DFT results

(100) tetragonal Cu<sub>8</sub>Ge surface in I4/mmm, t<sub>film</sub> = 15.3 Å by DFT (PBEsol) -> E<sub>surf</sub> 1.72 J m-2
(110) tetragonal Pb<sub>3</sub>SnSe<sub>3</sub>Te surface in P4mm, t<sub>film</sub> = 12.6 Å by DFT (PBEsol) -> E<sub>surf</sub> 0.24 J m-2
(010) Rh2O3(II)-type gallium oxide surface, t<sub>film</sub> = 10.0 Å by DFT-LDA (remark: doubtful: it includes the strain energy of another functional's geometry) -> E<sub>surf</sub> 1.87 J m-2
(110) tetragonal ordered TaW<sub>0.5</sub>Mo<sub>1.5</sub>N<sub>2</sub> surface in P4mm, t<sub>film</sub> = 6.4 Å by hybrid DFT (HSE06) (remark: doubtful: it includes the strain energy of another functional's geometry) -> E<sub>surf</sub> 2.40 J m-2
(100) orthorhombic TiVO<sub>4</sub> surface in Pmma, t<sub>film</sub> = 3.8 Å by SevenNet-0 (machine-learned potential) -> E<sub>surf</sub> 0.45 J m-2
(100) tetragonal Al<sub>3</sub>AsSb<sub>2</sub> surface in I-4m2, t<sub>film</sub> = 10.6 Å by hybrid DFT (HSE06) -> E<sub>surf</sub> 0.66 J m-2
AlBN2 in P-4m2, (100) surface, 12.6 Å film by DFT (r2SCAN) -> E<sub>surf</sub> 1.97 J m-2
(001) orthorhombic LaZr<sub>2</sub>Sn surface in Cmcm, t<sub>film</sub> = 8.8 Å by DFT-LDA (remark: doubtful: it includes the strain energy of another functional's geometry) -> E<sub>surf</sub> 1.48 J m-2
(11-20) hexagonal Ta<sub>4</sub>AuSiC<sub>2</sub> surface in P-6m2, t<sub>film</sub> = 7.9 Å by r2SCAN+D3(BJ) -> E<sub>surf</sub> 3.00 J m-2
WAl in Fd-3m, (110) surface, 8.8 Å film by DFT (PBEsol) -> E<sub>surf</sub> 2.37 J m-2
CeAl2Ge2 in P-3m1, (10-11) surface, 9.7 Å film by MACE-MPA-0 (machine-learned potential) -> E<sub>surf</sub> 0.72 J m-2
Ta2PtPd4 in C2/m, (100) surface, 4.4 Å film by DFT (r2SCAN) -> E<sub>surf</sub> 2.20 J m-2
hexagonal Fe (iron) in P6/mmm, (11-20) face, t<sub>film</sub> = 7.6 Å by DFT (r2SCAN) (remark: doubtful) -> E<sub>surf</sub> 2.35 J m-2; vs experiment: Fe (δ, Im-3m): mean surface energy 1.91 J/m² (at melting point, in argon, zero creep)
(110) tetragonal ordered Sr<sub>0.5</sub>Ca<sub>1.5</sub>Zn surface in P4mm, t<sub>film</sub> = 7.9 Å by BLYP (remark: doubtful: it includes the strain energy of another functional's geometry) -> E<sub>surf</sub> 0.54 J m-2
(110) tetragonal Ir<sub>5</sub>Co<sub>4</sub> surface in I4/mmm, t<sub>film</sub> = 11.0 Å by PET-OMat-S (machine-learned potential) (remark: not the ground state) -> E<sub>surf</sub> 2.66 J m-2
(10-10) hexagonal PdZn<sub>5</sub> surface in P-62m, t<sub>film</sub> = 16.3 Å by MS-PBEl (remark: doubtful: it includes the strain energy of another functional's geometry) -> E<sub>surf</sub> 0.91 J m-2
(010) monoclinic LiLa<sub>2</sub>ReO<sub>6</sub> surface in P2<sub>1</sub>/c, t<sub>film</sub> = 5.7 Å by r2SCAN+rVV10 (remark: doubtful: it includes the strain energy of another functional's geometry) -> E<sub>surf</sub> 1.40 J m-2
Zr3Se in I-4, (110) surface, 7.8 Å film by rMS-RPBEl (remark: doubtful: it includes the strain energy of another functional's geometry) -> E<sub>surf</sub> 1.41 J m-2
(110) tetragonal YCuP surface in I4<sub>1</sub>md, t<sub>film</sub> = 6.9 Å by MACE-MPA-0 (machine-learned potential) -> E<sub>surf</sub> 1.22 J m-2
(100) orthorhombic CaAg<sub>2</sub>SiSe<sub>4</sub> surface in I222, t<sub>film</sub> = 3.5 Å by r2SCAN+D3(BJ) -> E<sub>surf</sub> 0.34 J m-2
(100) orthorhombic K<sub>2</sub>CuVSe<sub>4</sub> surface in Fddd, t<sub>film</sub> = 4.2 Å by PET-OMat-S (machine-learned potential) -> E<sub>surf</sub> 0.70 J m-2
(110) orthorhombic MnGaB surface in Cmmm, t<sub>film</sub> = 11.1 Å by hybrid DFT (HSE06) (remark: doubtful: it includes the strain energy of another functional's geometry) -> E<sub>surf</sub> 0.12 J m-2
YBiO4 in C2/c, (010) surface, 16.6 Å film by DFT (r2SCAN) -> E<sub>surf</sub> 1.43 J m-2
(010) monoclinic SrRhBi surface in P2<sub>1</sub>/m, t<sub>film</sub> = 11.3 Å by DFT (PBEsol) -> E<sub>surf</sub> 0.95 J m-2
(100) tetragonal Mg<sub>7</sub>InSn<sub>2</sub> surface in I4/mmm, t<sub>film</sub> = 7.2 Å by hybrid DFT (HSE06) (remark: doubtful: it includes the strain energy of another functional's geometry) -> E<sub>surf</sub> 0.63 J m-2
Cu2SnSSe2 in Cmc21, (110) surface, 5.9 Å film by DFT (r2SCAN) -> E<sub>surf</sub> 0.36 J m-2
K4InBr5 in I4/m, (001) surface, 13.1 Å film by DFT (PBEsol) -> E<sub>surf</sub> 0.11 J m-2
(11-20) hexagonal ScZrSnC surface in P-6m2, t<sub>film</sub> = 8.3 Å by DFT-LDA (remark: doubtful: it includes the strain energy of another functional's geometry) -> E<sub>surf</sub> 2.09 J m-2
(010) orthorhombic Pt<sub>5</sub>Ni surface in Cmmm, t<sub>film</sub> = 5.8 Å by MEAM (force field) -> E<sub>surf</sub> 2.13 J m-2
(100) orthorhombic Co<sub>2</sub>Cu<sub>5</sub> surface in Immm, t<sub>film</sub> = 4.9 Å by DFT (PBEsol) -> E<sub>surf</sub> 2.13 J m-2
(001) orthorhombic BaY<sub>3</sub>Ru surface in Pmma, t<sub>film</sub> = 6.6 Å by BLYP (remark: doubtful: it includes the strain energy of another functional's geometry) -> E<sub>surf</sub> 0.53 J m-2
(100) tetragonal AlZrTaO<sub>6</sub> surface in P4<sub>2</sub>nm, t<sub>film</sub> = 4.7 Å by DFT-LDA (remark: doubtful: it includes the strain energy of another functional's geometry) -> E<sub>surf</sub> 1.54 J m-2